Computed values

Calculations on CdZnS2 in P-6m2 (started as Amm2) with DFT (PBEsol) yield a ρ_calc of 4.665 g/cm³, a mean distance to the closest neighbouring atom of 2.424 Å, a lattice constant a of 4.199 Å, a length of lattice vector c of 5.639 Å and a min. NN distance for Cd of 2.424 Å. With PET-OMAD-S (machine-learned potential), we obtain for GeSi5 in P3m1 (-1% uniaxial strain along [0001]) an E(ε) − E(0) of 0.880 meV atom⁻¹ and a uniaxial stress (tension positive) of -1.423 GPa. With DFT (PBE), we obtain for Y3TaO7 in Cmcm (+2% biaxial strain in the (001) plane, other dimensions held) a hole eff. mass (directional harmonic avg.) of 1.711 mₑ and an average in-plane stress (tensile positive) of 6.359 GPa. Calculations on SiSe2 in I-42d (on the lattice of SiS2) with DFT (PBEsol) (remark: doubtful) yield an ε(0) of 10.8.